Simulation summary

1. Si, Si interstitial, net charge 0, Cs with pseudo-C2v symmetry: r2SCAN (remark: the structure may be metastable in r2SCAN) mean distance from Si to 2 Si neighbours (for the defect's Si, 64-site cell, one k-point) 2.342 Å, net spin moment 0 μB